DFT results

| crystal | symmetry | case | functional | calculated direct band gap [eV] |
|---|---|---|---|---|
| Na2Li2SnO4 | C2/m | +3% uniaxial strain along [100], other dimensions held | PBEsol | 2.098 |